Computed values

According to optB88-vdW//rev-vdW-DF2, CF2(ads) → CF(ads) + F(ads) on the Ir(100) surface (remark: the same calculation in rev-vdW-DF2 missed its lab check) has an Ea from the adsorbed reactant of 0.43 eV.
At the PBEsol on r2SCAN geometries level, Zr migration by the interstitial mechanism in Ta5N6 (P63/mcm) (remark: not checked against measurements) shows a relative energy of the true interstitial configuration, referenced to the most stable configuration with the atom on a host site of 0.00 eV.
According to ωB97M-V/SMD//B3LYP-D4, the second transition state in the aqueous cleavage of the Si-C bond of SiF3-CH2SiH3 (a cluster model of SiC or SiCO) by NH2O⁻ (3 further explicit waters, etchant at 1 mol/L, associative path; at this point: Si-O forms) has a Wiberg bond index of the Si–C bond to the leaving group of 0.73, a partial charge on the central Si from IAO population analysis of 1.86 e, a q_IAO(leaving C) of -1.12 e and a Si-O WBO (bond being formed) of 0.15.
At the DD-r2SCAN level, the vacancy–titanium complex (V_N–Ti_Si) in β-Si3N4 (3-fold Si-coordinated N site, mean distance 1.73 Å, total magnetic moment 0 μB for q = +3 and 1 μB for q = +2, metastable configuration for q = +3) (remark: one charge is never the lowest (negative U)) shows a ΔQ (+3/+2) of 3.21 amu^½ Å and a largest shift in atomic position between the relaxed +3 and +2 charge states of 0.55 Å.
According to harmonic transition-state theory on rev-vdW-DF2, the elementary step *CH3CH2CH2 → *CH3CHCH2 + *H over Sc/Si-terminated ScSi(010) (lattice parameters ordered c < a < b) (remark: this method missed its lab check on barriers) has a log10 k_fwd (s⁻¹) at 200 °C of 6.3, a log10 k_fwd (s⁻¹) at 300 °C of 7.6, a log10 k_fwd (s⁻¹) at 400 °C of 8.6 and a log10 of the reverse rate constant in s⁻¹ at 300 °C, per site at unit coverages of 10.1.
According to HSE, the cobalt interstitial in zincblende SiGe (an ordered alloy, charge +1, spin 1, about Td symmetry, nucleus: Si with 4 Ge at 2.40 to 2.44 Å and 1 Co at 2.45 Å, 2.45 Å from the atom with the most spin, mean of 4 alike) has a site spin magnetisation (Voronoi-cell integration) of 0.023 electrons, a s-projected spin magnetization within the atom's PAW sphere of 0.001 electrons, a p-projected spin magnetization within the atom's PAW sphere of 0.014 electrons and a d contribution to the site's PAW-sphere spin magnetisation of -0.003 electrons.
According to HISS, the hydrogen–hafnium complex (H_i–Hf_Al) in alpha-Al2O3 (net magnetization 0 μB (q = 0), 1 μB (q = -1)) (remark: this method missed its lab check) has a (0/1-) charge transition level above the VBM of 8.21 eV and a (0/1-) charge transition level below the CBM of 1.23 eV.
According to r2SCAN+rVV10 on r2SCAN geometries, brittle cleavage parallel to the (100) crystallographic plane of hafnium carbide (HfC) (Fm-3m) (separated between two adjacent mixed Hf–C layers, originally 2.32 Å apart) (remark: not checked against measurements) has a relaxed cleavage energy (sum over both faces, 1×1 cell) of 4.30 J m-2, an unrelaxed work of separation (both surfaces combined) of 4.51 J m-2 and a rigid-block cohesive strength estimated at the separation of maximum traction in r2SCAN of 32.0 GPa.
At the HSE level, N on O's site in amorphous Ga-Zn oxide (Ga:Zn = 1:1) (mean over sites) (remark: a learned potential made the glass; not checked against measurements, and a related check on crystals missed) shows a reaction energy ΔE for V_O (charge 0) + ½N2 → filled site (charge -1) with EF at the conduction band minimum (negative if favourable) of -0.42 eV and a reaction energy ΔE for V_O (charge +2) + ½N2 → filled site (charge -1) with EF at the conduction band minimum (negative if favourable) of -1.69 eV.
According to HSE, an yttrium dopant on a zirconium site in monoclinic ZrO2 (charge +1, spin 1, about C1 symmetry, nucleus: Y with 7 O at 2.17 to 2.37 Å, part of the defect, 2.37 Å from the atom with the most spin) (remark: a lower, rearranged state exists) has a site spin magnetisation (Voronoi-cell integration) of -0.006 electrons, a s-projected spin magnetization within the atom's PAW sphere of -0.001 electrons, a p-projected spin magnetization within the atom's PAW sphere of -0.004 electrons, a d contribution to the site's PAW-sphere spin magnetisation of -0.009 electrons and a f component of the site's PAW-sphere spin magnetisation of 0.001 electrons.
At the HSE06 ΔSCF on r2SCAN+rVV10 geometries level, an N atom (in a molecule with no bond to the surface; bonded to C and N; accepting an H bond from O) of intact adsorbed 1,2,4-triazole on SiO2(101) (α-cristobalite, OSiMe3: 2.4 nm⁻², OH: 2.4 nm⁻²) (surface concentration Γ = 0.61 nm⁻²) (remark: its lab check passed, but had no case like this; one of several forms of this termination) shows a N 1s binding energy (referenced to the vacuum level of the adsorbate-free surface, calibrated to one measured line) of 404.94 eV.
According to rev-vdW-DF2//r2SCAN+rVV10, the reaction SiF4(g) → SiF3* + F* (dissociative adsorption; SiF3 goes to the Si rest atom and F to the Si adatom) at an adatom and the nearest rest atom (bare Si and bare Si) on adsorbate-free Si(111)-2×2 with adatoms (simulation cell of area 1.54 nm²) (remark: r2SCAN+rVV10 missed its lab check on barriers) has a ΔE‡ relative to the adsorbed reactants of 0.15 eV, a transition-state energy relative to the separated reactants of -0.11 eV, a reverse activation energy of 1.53 eV and an overall ΔE‡ (greatest rise from any state to any that follows it) of 0.15 eV.
According to ωB97X-D3(BJ), the gas-phase reaction Hf(MeCp)2(CH3)2 + cyclo[OSiH2OSiH2] → Hf(OSiH2OSiH2(cyclo[C(CH3)CHCHCHCH]))(MeCp)(CH3)2 (second reactant: a molecular model of a siloxane ring of two Si; surface modeled: silica) has an interatomic distance of the former Hf–C bond in the product of 4.16 Å, a Hf–C Mayer bond order in the product (broken bond) of 0.02, a r(Hf–O) for the bond formed in the product of 1.96 Å, a Mayer bond index for the Hf-O bond formed in the product of 0.94, a r(Si–C) for the bond formed in the product of 1.90 Å and a Mayer bond index for the Si-C bond formed in the product of 0.86.
At the r²SCAN level, Mg migration by the vacancy mechanism in Ag (Fm-3m) (path: the lowest for long-range travel, on Ag's site, paired with a vacancy of Ag) (remark: the same calculation in PBEsol missed its lab check) shows a volume of migration, defined as +∂Em/∂p of 3.3 Å³, a biaxial strain sensitivity of the activation energy for migration, (111) plane, tension positive, signed minimum over orientations of -27 meV/%, a highest slope of migration energy vs. tensile biaxial strain in the (111) plane among hop orientations of -19 meV/%, a minimum strain derivative of the migration barrier over orientations, uniaxial stress along [100] (tensile strain positive) of -53 meV/% and a maximum strain derivative of the migration barrier over orientations, uniaxial stress along [100] (tensile strain positive) of 24 meV/%.
At the r2SCAN+rVV10 level, tetragonal (P42/nmc) Hf0.5Zr0.5O2 with Y on 12.5% of the cation sites and compensating vacancies on 3.12% of the O sites (clamped to the polar phase's (001) plane at +2% biaxial strain, in its own lowest orientation, one quasi-random Hf14Zr14Y4O62 cell) (remark: the tetragonal cell is distorted, and is tetragonal only on average) shows a mean in-plane stress (tensile positive) of 7.7 GPa.
At the rev-vdW-DF2 on r2SCAN+rVV10 geometries level, one triplet O2 molecule in amorphous MgAl2O4 network (most favorable site in one cell, center to nearest glass atom 2.47 Å before insertion, shortest contact after insertion 2.32 Å for O–Al) (remark: not checked against measurements; a learned potential made the glass; the search can miss sites where the gas takes an electron or reacts; the gas is partly an ion, which semilocal DFT favours) shows an insertion energy (from the gas phase, negative when bound) of 1.22 eV.
At the r²SCAN level, the oxygen interstitial (O_i) in the vicinity of the SiO2–4H-SiC(11-20) interface (7.4 Å into 4H-SiC from interface 2, bonded to 1 C + 1 Si at charge 0 and to 4 Si at charge -2) (remark: one site in one model; shallow levels aren't counted) shows a stable charge state in the p-type limit (EF at the top of the 4H-SiC valence band) of 0.00 e and a thermodynamically stable charge state with the Fermi level at the 4H-SiC CBM of -2 e.
According to r2SCAN+rVV10, the reaction Se-Se + H2 → Se-H + H-Se of one molecule with one Se-Se bond in amorphous As2Se3 network (at one 2.36 Å bond picked as typical, with the attacked Se bonded to 1 Se and 1 As, and the leaving Se to 1 Se and 1 As at an angle of 108° to the bond, before the molecule comes) (remark: a learned potential made the glass) has a Bader effective charge of the Se being attacked of -0.19 e and a net Bader charge on the departing Se of -0.17 e.
According to HSE06 on r2SCAN+rVV10 geometries, Pca2₁ ZrO2 with 6.25% Ga on cation sites, compensated by vacancies on 1.56% of O sites ((001) film under +1% biaxial strain, one quasirandom Zr30Ga2O63 supercell, lowest of the unconstrained polarization-reversal paths found, 32 f.u. reversed) has a calculated E_gap (at the transition state) of 5.14 eV.
According to HSE06//r2SCAN+rVV10, the reaction O(g) → O(surface) on initially bare GaAs(110), after adsorbing 4.4 O per nm² (1.35 nm² cell) (remark: r2SCAN+rVV10 missed its lab check on metals; a rebuilt layer, which a real surface needn't reach) has an avg. reaction energy, zero to current coverage of -5.12 eV.
According to HSE06 on r2SCAN+rVV10 geometries, layered hexagonal (held flat) GaN with Zn on 8.33% of the cation sites and Ge on 8.33% of the cation sites (stress-free, one quasi-random Ga40Zn4Ge4N48 cell) (remark: not checked against measurements) has a valence band edge relative to the wurtzite VBM, with levels aligned at the anions of 0.18 eV and a LUMO level relative to the wurtzite phase's LUMO, aligned at the anions of -0.04 eV.
At the r2SCAN with semicore states level, an O atom (bonded to 2 In and 1 Ga at 1.84 to 2.29 Å) in amorphous In-Ga oxide (In:Ga = 1:1) (defect-free, quenched sample 5) (remark: such values missed their lab check; a learned potential made the glass) shows a ¹⁷O quadrupolar coupling constant C_Q of 4.95 MHz.
At the optB88-vdW//rev-vdW-DF2 level, the surface step Si2H6* + F* → SiH3SiH2* + HF* on an Mo(321) slab carrying 10.8 preadsorbed F atoms per nm² (A = 1.11 nm²) (remark: the same calculation in rev-vdW-DF2 missed its lab check on clean surfaces' barriers; an adsorbate has partly split; an adsorbed state may be short-lived; it may split as it lands; the barrier may be far too high, as the path may not begin at the reactant's lowest pose) shows an activation energy relative to the separately adsorbed reactants of 2.02 eV.
According to B2GP-PLYP-D3(BJ)//ωB97X-D3(BJ), the Cr(CO)5 + NH3 dissociation channel of the isolated Cr(CO)5(NH3) molecule (remark: not checked against measurements) has a dissociation energy at 0 K of 1.41 eV.